Computed values

LaAg2InO4 (P-3m1) by PBEsol → CBM effective mass 0.37 m0
Cs2Li3At5 (C2/m) by optB88-vdW → CBM effective mass 0.25 m0
CsRbLi4I6 (C2/m) by PBEsol → CBM effective mass 0.31 m0
CsNa2ScP2O8 (P-3m1) by PBEsol → CBM effective mass 0.97 m0
ZnSeSC2O6F6 (R3) by LDA → CBM effective mass 1.12 m0
Na3TaSSe3 (R3m) by r2SCAN → CBM effective mass 2.16 m0
RbKO2 (C2/c) by PBEsol → CBM effective mass 0.96 m0
FrGaO2 (I-42d) by PBEsol → CBM effective mass 0.26 m0
Cs2Rb2BeAsP (R3m) by r2SCAN → CBM effective mass 0.31 m0
Ag2InGaO4 (R-3m), 1/1 SL by PBEsol → CBM effective mass 0.30 m0
LiYPdSi (F-43m) by r2SCAN → CBM effective mass 0.44 m0
Zn2Ga2O5 (R3m) by PBEsol → CBM effective mass 0.19 m0
Mg2LiInS4 (I-42m) by TASK → CBM effective mass 0.54 m0
CdInAlSe4 (I-4) by PBEsol → CBM effective mass 0.15 m0
Mg2HgZnS4 (P-4m2) by optB88-vdW → CBM effective mass 0.19 m0
HgAl4Sb4S (R3m) by PBEsol → CBM effective mass 0.08 m0
CsKIn2Cl6 (R3) by r2SCAN → CBM effective mass 0.48 m0
MgHgS2 (Pmn21) by TPSS → CBM effective mass 0.20 m0
ScBi2AsSe4Te2 (Cm) by LDA → CBM effective mass 0.28 m0
ZnGe4O9 (C2) by HSE06 → CBM effective mass 0.31 m0
Sc2InAlN4 (P3m1) by r2SCAN → CBM effective mass 0.32 m0
LiTaN2 (R-3m) by PBEsol → CBM effective mass 0.50 m0
MgAg2SnS4 (P-42m) by PBEsol → CBM effective mass 0.12 m0
Mg2ZnBN3 (P63/mmc) by LDA → CBM effective mass 0.23 m0